DFT results

Compound  Space group  Theory  Remark  Result
BaMgPO4F  C2/c  WC  doubtful  hole mass (harmonic mean over directions) 2.241 m_e
Sn₄Si₃GeSe₁₂  P1, No. 1  r2SCAN+rVV10  -  hole mass (harmonic mean over directions) 0.656 m_e; highest zone-centre vibration of the computed cell 474.9 cm⁻¹; energy of mixing from SnGeSe3 and SnSiSe3 in the P21/c structure 0.994 meV/atom